Simulation summary

clean Cu(111), RuO4 adsorbed on a full inhibitor layer of acetylacetone (enol) (bound by Hacac → C5H7O2* + ½ H2; 2.7 per nm²), 1.48 nm² supercell; r2SCAN+rVV10 (remark: the inhibitors move aside, over an unknown barrier); closest O···Cu contact, O of the molecule to Cu of the surface 1.98 Å; Ru height of the precursor above the pristine layer's top heavy atom -1.1 Å; sum of the Bader net atomic charges over the adsorbed molecule -2.18 e